Calculations on BaSr3Pd2Ag6Ga8 (Fmm2) with r2SCAN+SOC (remark: doubtful: it includes the strain energy of another functional's geometry) yield a mixing energy relative to Ba2PdAg3Ga4 and Sr2PdAg3Ga4 in the P-4m2 structure of 0.101 meV per atom.